When FrCs2I3Cl6 (No. 12) is calculated with DFT-HSE06, the alloy formation enthalpy from the R-3m parent compounds FrICl2 and CsICl2 is 0.115 meV atom⁻¹.